Simulation summary

beta-B₂O₃ in Cmc2₁, #36 by r2SCAN+U => shear modulus 171 GPa, E 386 GPa; vs lab value: B2O3 (amorphous): shear modulus = 6.4 GPa (solid-like (unrelaxed) modulus of the glass), Young's modulus = 17.4 GPa (293 K)
strontium titanium nitride SrTiN₂ in P4/nmm, #129 by HSE06 => mean atomic volume 14.4 Å3/atom
tantalum boride TaB in Cmcm, #63 by r2SCAN => calculated energy band gap 0.00 eV; vs lab value: band gap = 0 eV (a metal, no gap)
Si₄O₇(OH)₂ in P2₁, #4 by r2SCAN+rVV10 => calculated smallest direct gap 6.33 eV
La₂O₂(SO₄) in I-42m, #121 by PBE => mean atomic volume 15.1 Å3/atom
SiO₂ in P2₁, #4 by r2SCAN => mass per unit volume 2.05 g cm⁻³, formation energy with respect to competing phases 12 meV atom⁻¹, cohesive energy per atom 6.46 eV/atom; vs lab value: SiO2 (amorphous, fused silica): density = 2.21 g/cm³ (298 K); SiO2 (phase not stated): cohesive energy = 1864.9 kJ/mol (standard enthalpy of atomization)
MgHgO2 in P63/mmc by PBEsol => formation energy per atom -1.58 eV/atom
CsCuCrSe3 in Cmcm by r2SCAN => mean atomic volume 25.3 Å3/atom
lead aluminum oxide PbAl₂O₄ in Cm, #8 by PBE => calculated energy band gap 3.76 eV
La2CoTiO6 in C2/m by r2SCAN+U => calculated energy band gap 2.68 eV
Cs₂RhPb₄ intermetallic in I4/mcm, #140 by r2SCAN => formation energy per atom -0.35 eV/atom
VPtAl intermetallic in F-43m, #216 by r2SCAN+rVV10 => net magnetic moment μ 0.00 Bohr magnetons per atom
strontium iodide Sr₃I₄ in P6₃/mmc, #194 by r2SCAN+rVV10 => mass per unit volume 4.16 g cm⁻³, formation energy with respect to competing phases 131 meV atom⁻¹, cohesive energy per atom 3.20 eV/atom
NaBi in I41/amd by r2SCAN => mass per unit volume 6.63 g cm⁻³, formation energy with respect to competing phases 92 meV atom⁻¹, cohesive energy per atom 1.97 eV/atom, N(EF) 0.43 per eV per atom; vs lab value: NaBi (P4/mmm): density = 6.65 g/cm³ (X-ray)
LiZrHTeO₆ in P1, #1 by r2SCAN+rVV10 => calculated energy band gap 3.53 eV
NaIn₅Se₄S₄ in F-43m, #216 by r2SCAN+rVV10 => bulk elastic modulus 61 GPa
strontium calcium fluoride Sr₂CaF₆ in P3₁12, #151 by r2SCAN => ε_elec from r2SCAN 2.17
Ti₆Sb₂N in P-3m1, #164 by PBEsol, harmonic => lowest Γ-point optical phonon frequency (PBEsol, negative if imaginary) 88 cm^-1, highest Γ-point phonon frequency without LO-TO splitting (PBEsol) 600 cm^-1, minimum phonon wavenumber over wave vectors that double the unit cell (DFT-PBEsol, negative when imaginary) 70 cm^-1, most negative phonon frequency (PBEsol, 0 if no imaginary modes) 0 cm^-1, upper edge of the PBEsol phonon spectrum 603 cm^-1, PBEsol mean phonon frequency ⟨ω⟩ 228 cm^-1
sodium zirconium sulfide NaZrS₂ in P6₃/mmc, #194 by r2SCAN => mean atomic volume 20.0 Å3/atom
copper vanadium oxide CuVO₂ in C2/m, #12 by r2SCAN => mass per unit volume 5.55 g cm⁻³, formation energy with respect to competing phases 119 meV atom⁻¹, cohesive energy per atom 5.42 eV/atom
radium titanium oxide RaTiO₃ in Pma2, #28 by r2SCANh => mean atomic volume 16.4 Å3/atom
ruthenium molybdenum chloride RuMoCl₆ in R32, #155 by r2SCAN+U+rVV10 => mean atomic volume 23.3 Å3/atom
TlAg₂PSe₄ in I-42m, #121 by r2SCAN+rVV10 => net magnetic moment μ 0.00 Bohr magnetons per atom
(POBr₃)(Br₂) in P2₁/m, #11 by r2SCAN+D4 => net magnetic moment μ 0.00 Bohr magnetons per atom